Calculated properties

crystal & space group & case & functional & remark & net spin on the atom (in its Voronoi cell) [electrons] \\
\hline
monoclinic HfO2 & P21/c & interstitial C, charge +3, spin 1/2, about C1 symmetry, nucleus: Hf with 7 O at 2.03 to 2.23 Å and 1 C at 2.62 Å, 2.62 Å from the atom with the most spin & PBEsol on HSE06 geometries & this charge is never the stable one & 0.009 \\
quartz (SiO$_2$) & P3$_2$21, No. 154 & germanium-oxygen pair (Ge$_{\mathrm{Si}}$–O$_{\mathrm{i}}$), charge -1, spin 1/2, about C1 symmetry, nucleus: Si with 5 O at 1.64 to 1.79 Å, 1.7 Å from the atom with the most spin & PBEsol on HSE06 geometries & - & -0.010 \\